Relaxed structures from a DFT study of the etch step CHF3(g) → CHF2 (on 1 O and 1 Ti) + F (on 1 Ti) (CHF3 breaking its C-F bond) on bare tetragonal SrTiO3(001), TiO2-ended

They can include metastable forms and reference structures, such as a clean host or a free molecule. Learned potentials proposed many of the starting structures, and made any amorphous part.

A slab (CF3HO64Sr16Ti24), relaxed in r2SCAN+rVV10 with the first 40 atoms held:
109
Lattice="11.0046 0 0 0 11.0046 0 0 0 25" pbc="T T F"
O 1.368 1.44 6.019
O 4.113 1.425 6.011
O 6.871 1.44 6.019
O 9.615 1.425 6.011
O 1.376 4.192 6.007
O 4.133 4.176 6
O 6.878 4.192 6.007
O 9.636 4.176 6
O 1.368 6.943 6.019
O 4.113 6.928 6.011
O 6.871 6.943 6.019
O 9.615 6.928 6.011
O 1.376 9.694 6.007
O 4.133 9.679 6
O 6.878 9.694 6.007
O 9.636 9.679 6
Ti 2.747 2.672 6.094
Ti 8.249 2.672 6.094
Ti 5.495 5.42 6.092
Ti 10.997 5.42 6.092
Ti 2.747 8.175 6.094
Ti 8.249 8.175 6.094
Ti 5.495 10.922 6.092
Ti 10.997 10.922 6.092
Sr -0.001 2.709 7.84
Sr 5.502 2.709 7.84
Sr 2.739 5.46 7.839
Sr 8.241 5.46 7.839
Sr -0.001 8.211 7.84
Sr 5.502 8.211 7.84
Sr 2.739 10.963 7.839
Sr 8.241 10.963 7.839
O 5.492 0.015 7.94
O 10.994 0.015 7.94
O 2.755 2.787 7.94
O 8.258 2.787 7.94
O 5.492 5.518 7.94
O 10.994 5.518 7.94
O 2.755 8.29 7.94
O 8.258 8.29 7.94
O 1.492 1.265 9.819
O 7.005 6.788 9.809
Ti 10.954 0.01 9.924
O 6.999 1.288 9.86
O 4.255 1.48 9.893
O 9.746 1.482 9.899
Ti 8.191 2.727 9.886
O 6.808 4.043 9.903
O 1.292 4.052 9.913
O 9.552 4.23 9.921
Ti 5.434 5.5 9.886
Ti 10.952 5.47 9.884
O 1.489 6.788 9.862
O 4.248 6.983 9.862
O 9.744 6.987 9.882
Ti 2.678 8.23 9.888
Ti 8.191 8.212 9.878
O 1.303 9.535 9.918
O 6.815 9.546 9.894
O 4.055 9.733 9.937
Ti 5.431 10.998 9.885
Ti 2.68 2.7 9.998
O 4.064 4.233 10.002
O 9.572 9.735 10.001
O 5.561 0.021 11.838
O 8.246 2.725 11.844
O 0.008 5.548 11.846
O 5.623 5.648 11.835
O 2.774 8.179 11.835
Sr 8.175 0.004 11.895
O 0.123 0.127 11.892
O 2.649 2.616 11.866
Sr 5.455 2.753 11.897
Sr 2.691 5.497 11.914
Sr 8.237 5.48 11.895
O 8.184 8.153 11.851
Sr 10.962 8.231 11.884
Sr 5.43 8.307 11.878
Sr 2.711 0.016 11.958
Sr 10.983 2.771 11.957
O 4.184 4.177 13.57
Ti 5.399 0.03 13.686
O 4.176 1.389 13.702
O 9.681 1.353 13.749
Ti 8.146 2.755 13.687
O 1.421 4.087 13.71
O 6.904 4.107 13.744
Ti 10.913 5.517 13.694
Ti 5.504 5.622 13.662
Ti 8.134 8.237 13.679
Ti 2.647 8.251 13.679
O 1.39 9.583 13.666
O 4.154 9.648 13.723
O 9.616 9.597 13.664
Ti 10.802 10.92 13.743
O 6.93 1.36 13.806
O 9.674 4.123 13.759
O 1.439 6.852 13.804
O 4.2 6.88 13.79
O 9.681 6.876 13.784
O 6.909 9.588 13.762
O 6.94 6.835 13.904
Ti 2.875 2.99 13.978
O 1.471 1.268 14.358
C 1.45 0.947 15.622
F 0.26 0.021 15.795
F 3.024 3.021 15.773
F 2.471 0.173 16.028
H 1.254 1.723 16.358

A slab (CF3HO64Sr16Ti24), relaxed in r2SCAN+rVV10 with the first 40 atoms held:
109
Lattice="11.0046 0 0 0 11.0046 0 0 0 25" pbc="T T F"
O 1.368 1.44 6.019
O 4.113 1.425 6.011
O 6.871 1.44 6.019
O 9.615 1.425 6.011
O 1.376 4.192 6.007
O 4.133 4.176 6
O 6.878 4.192 6.007
O 9.636 4.176 6
O 1.368 6.943 6.019
O 4.113 6.928 6.011
O 6.871 6.943 6.019
O 9.615 6.928 6.011
O 1.376 9.694 6.007
O 4.133 9.679 6
O 6.878 9.694 6.007
O 9.636 9.679 6
Ti 2.747 2.672 6.094
Ti 8.249 2.672 6.094
Ti 5.495 5.42 6.092
Ti 10.997 5.42 6.092
Ti 2.747 8.175 6.094
Ti 8.249 8.175 6.094
Ti 5.495 10.922 6.092
Ti 10.997 10.922 6.092
Sr -0.001 2.709 7.84
Sr 5.502 2.709 7.84
Sr 2.739 5.46 7.839
Sr 8.241 5.46 7.839
Sr -0.001 8.211 7.84
Sr 5.502 8.211 7.84
Sr 2.739 10.963 7.839
Sr 8.241 10.963 7.839
O 5.492 0.015 7.94
O 10.994 0.015 7.94
O 2.755 2.787 7.94
O 8.258 2.787 7.94
O 5.492 5.518 7.94
O 10.994 5.518 7.94
O 2.755 8.29 7.94
O 8.258 8.29 7.94
O 1.486 1.287 9.856
O 6.994 1.294 9.869
O 4.241 1.52 9.888
O 9.743 1.527 9.899
Ti 2.735 2.667 9.909
Ti 8.242 2.672 9.891
O 1.262 4.047 9.898
O 6.766 4.046 9.892
O 4.019 4.271 9.945
O 9.513 4.275 9.921
Ti 5.481 5.431 9.901
Ti 10.978 5.429 9.894
O 1.492 6.794 9.873
O 7.002 6.798 9.853
O 4.243 7.027 9.887
O 9.75 7.029 9.891
Ti 2.741 8.172 9.893
Ti 8.244 8.175 9.891
O 1.259 9.545 9.898
O 6.763 9.548 9.899
O 4.012 9.777 9.921
O 9.513 9.781 9.916
Ti 5.475 10.929 9.892
Ti 10.983 10.93 9.892
O 5.536 0.042 11.849
O 5.578 5.579 11.839
O 8.252 8.244 11.849
O 0.03 0.032 11.852
O 2.711 2.699 11.85
Sr 5.466 2.73 11.918
O 8.228 2.743 11.856
Sr 10.976 2.735 11.946
O 0.02 5.533 11.851
Sr 2.714 5.473 11.947
Sr 8.218 5.481 11.95
O 2.748 8.243 11.85
Sr 5.474 8.237 11.942
Sr 10.976 8.237 11.942
Sr 8.222 10.984 11.944
Sr 2.717 10.988 11.955
O 4.189 4.132 13.602
Ti 2.649 2.736 13.727
Ti 8.172 2.742 13.7
Ti 5.421 5.506 13.692
Ti 10.921 5.503 13.695
Ti 2.665 8.242 13.697
Ti 8.171 8.242 13.697
Ti 5.43 10.991 13.691
Ti 10.921 10.997 13.696
O 1.42 1.38 13.82
O 4.187 1.373 13.796
O 6.919 1.391 13.849
O 9.671 1.368 13.775
O 1.429 4.127 13.778
O 6.921 4.123 13.814
O 9.682 4.126 13.758
O 1.421 6.883 13.797
O 4.171 6.867 13.787
O 6.93 6.893 13.804
O 9.674 6.872 13.785
O 1.432 9.63 13.778
O 4.185 9.627 13.752
O 6.936 9.638 13.771
O 9.688 9.628 13.76
H 5.287 2.793 15.341
F 3.397 3.097 15.999
C 4.751 3.264 16.163
F 4.983 4.594 16.211
F 5.056 2.756 17.35

A slab (CF3HO64Sr16Ti24), relaxed in r2SCAN+rVV10 with the first 40 atoms held:
109
Lattice="11.0046 0 0 0 11.0046 0 0 0 25" pbc="T T F"
O 1.368 1.44 6.019
O 4.113 1.425 6.011
O 6.871 1.44 6.019
O 9.615 1.425 6.011
O 1.376 4.192 6.007
O 4.133 4.176 6
O 6.878 4.192 6.007
O 9.636 4.176 6
O 1.368 6.943 6.019
O 4.113 6.928 6.011
O 6.871 6.943 6.019
O 9.615 6.928 6.011
O 1.376 9.694 6.007
O 4.133 9.679 6
O 6.878 9.694 6.007
O 9.636 9.679 6
Ti 2.747 2.672 6.094
Ti 8.249 2.672 6.094
Ti 5.495 5.42 6.092
Ti 10.997 5.42 6.092
Ti 2.747 8.175 6.094
Ti 8.249 8.175 6.094
Ti 5.495 10.922 6.092
Ti 10.997 10.922 6.092
Sr -0.001 2.709 7.84
Sr 5.502 2.709 7.84
Sr 2.739 5.46 7.839
Sr 8.241 5.46 7.839
Sr -0.001 8.211 7.84
Sr 5.502 8.211 7.84
Sr 2.739 10.963 7.839
Sr 8.241 10.963 7.839
O 5.492 0.015 7.94
O 10.994 0.015 7.94
O 2.755 2.787 7.94
O 8.258 2.787 7.94
O 5.492 5.518 7.94
O 10.994 5.518 7.94
O 2.755 8.29 7.94
O 8.258 8.29 7.94
O 1.491 1.29 9.878
O 6.998 1.291 9.871
O 4.245 1.524 9.9
O 9.745 1.53 9.901
Ti 2.74 2.672 9.914
Ti 8.243 2.671 9.892
O 1.255 4.044 9.894
O 6.76 4.043 9.888
O 4.01 4.279 9.919
O 9.508 4.278 9.918
Ti 5.479 5.425 9.892
Ti 10.979 5.426 9.894
O 1.495 6.793 9.879
O 7 6.794 9.873
O 4.246 7.03 9.892
O 9.75 7.031 9.891
Ti 2.744 8.172 9.894
Ti 8.245 8.176 9.891
O 1.256 9.544 9.893
O 6.762 9.542 9.886
O 4.01 9.78 9.916
O 9.51 9.784 9.911
Ti 5.477 10.927 9.892
Ti 10.983 10.927 9.893
O 5.552 0.016 11.844
O 5.546 5.535 11.844
O 2.748 8.254 11.848
O 8.257 8.256 11.848
O 0.021 0.02 11.851
Sr 5.464 2.732 11.938
Sr 10.977 2.733 11.946
O 2.739 2.752 11.855
O 8.229 2.752 11.857
O 0.018 5.527 11.851
Sr 8.221 5.48 11.948
Sr 5.476 8.237 11.937
Sr 10.98 8.235 11.94
Sr 8.224 10.985 11.944
Sr 2.719 5.473 11.955
Sr 2.72 10.991 11.955
O 4.181 1.355 13.743
Ti 2.642 2.743 13.739
Ti 8.173 2.742 13.703
O 4.201 4.132 13.732
Ti 5.43 5.509 13.687
Ti 10.921 5.502 13.696
Ti 2.669 8.244 13.695
Ti 8.175 8.246 13.695
Ti 5.431 10.986 13.688
Ti 10.921 10.992 13.696
O 1.414 1.387 13.792
O 6.912 1.394 13.838
O 9.667 1.364 13.775
O 1.43 4.132 13.782
O 6.931 4.131 13.824
O 9.687 4.123 13.762
O 1.42 6.887 13.789
O 4.171 6.871 13.775
O 6.927 6.892 13.786
O 9.672 6.87 13.782
O 1.435 9.636 13.782
O 4.19 9.621 13.757
O 6.943 9.636 13.78
O 9.691 9.623 13.767
H 5.144 2.746 15.376
F 3.203 2.749 15.968
C 4.555 2.721 16.29
F 4.748 1.61 16.995
F 4.771 3.776 17.07

A slab (CF3HO64Sr16Ti24), relaxed in r2SCAN+rVV10 with the first 40 atoms held:
109
Lattice="11.0046 0 0 0 11.0046 0 0 0 25" pbc="T T F"
O 1.368 1.44 6.019
O 4.113 1.425 6.011
O 6.871 1.44 6.019
O 9.615 1.425 6.011
O 1.376 4.192 6.007
O 4.133 4.176 6
O 6.878 4.192 6.007
O 9.636 4.176 6
O 1.368 6.943 6.019
O 4.113 6.928 6.011
O 6.871 6.943 6.019
O 9.615 6.928 6.011
O 1.376 9.694 6.007
O 4.133 9.679 6
O 6.878 9.694 6.007
O 9.636 9.679 6
Ti 2.747 2.672 6.094
Ti 8.249 2.672 6.094
Ti 5.495 5.42 6.092
Ti 10.997 5.42 6.092
Ti 2.747 8.175 6.094
Ti 8.249 8.175 6.094
Ti 5.495 10.922 6.092
Ti 10.997 10.922 6.092
Sr -0.001 2.709 7.84
Sr 5.502 2.709 7.84
Sr 2.739 5.46 7.839
Sr 8.241 5.46 7.839
Sr -0.001 8.211 7.84
Sr 5.502 8.211 7.84
Sr 2.739 10.963 7.839
Sr 8.241 10.963 7.839
O 5.492 0.015 7.94
O 10.994 0.015 7.94
O 2.755 2.787 7.94
O 8.258 2.787 7.94
O 5.492 5.518 7.94
O 10.994 5.518 7.94
O 2.755 8.29 7.94
O 8.258 8.29 7.94
O 1.491 1.297 9.919
O 6.992 1.289 9.899
O 4.246 1.532 9.883
O 9.744 1.531 9.885
Ti 2.762 2.67 9.9
Ti 8.256 2.665 9.894
O 1.251 4.045 9.899
O 6.754 4.041 9.9
O 4.003 4.291 9.882
O 9.503 4.283 9.902
Ti 5.486 5.417 9.893
Ti 10.989 5.415 9.895
O 1.495 6.797 9.895
O 6.996 6.795 9.889
O 4.247 7.037 9.893
O 9.748 7.034 9.892
Ti 2.758 8.17 9.893
Ti 8.263 8.169 9.893
O 1.249 9.545 9.905
O 6.747 9.545 9.911
O 3.996 9.787 9.887
O 9.493 9.783 9.884
Ti 5.48 10.917 9.893
Ti 10.981 10.916 9.909
O 2.806 2.81 11.841
O 5.497 5.528 11.849
O 5.46 0.021 11.858
Sr 11.001 2.701 11.936
O 8.258 2.768 11.85
Sr 2.745 5.461 11.945
Sr 8.244 5.456 11.944
O 10.999 5.53 11.85
Sr 5.505 8.21 11.946
O 2.769 8.288 11.851
O 8.261 8.274 11.853
Sr 2.727 10.962 11.939
Sr 8.24 10.957 11.947
O 10.949 11.001 11.852
Sr 5.499 2.707 11.951
Sr 0.002 8.215 11.953
O 1.384 1.435 13.643
Ti 2.743 2.681 13.693
Ti 8.248 2.671 13.695
Ti 5.497 5.419 13.697
Ti 10.997 5.42 13.694
Ti 2.752 8.169 13.695
Ti 8.247 8.163 13.699
Ti 5.494 10.927 13.702
Ti 10.971 10.918 13.726
O 4.104 1.425 13.823
O 6.869 1.431 13.772
O 9.617 1.423 13.791
O 1.377 4.182 13.777
O 4.14 4.184 13.789
O 6.883 4.183 13.772
O 9.637 4.172 13.776
O 1.375 6.937 13.775
O 4.121 6.931 13.777
O 6.875 6.936 13.783
O 9.619 6.923 13.786
O 1.373 9.691 13.771
O 4.113 9.692 13.849
O 6.867 9.685 13.765
O 9.627 9.673 13.806
H 2.516 0.02 15.375
F 0.615 0.296 16.019
C 1.968 0.456 16.21
F 2.198 1.777 16.321
F 2.257 10.893 17.375
